Calculated properties

| Crystal | Symmetry | Method | Remark | AgTlO2–AgBiO2 mixing energy (R-3m endmembers as reference) [meV atom⁻¹] |
|---|---|---|---|---|
| Ag3TlBi2O6 | C2/m | r2SCAN meta-GGA | doubtful: the cell and its end members may not have kept one structure | -16.47 |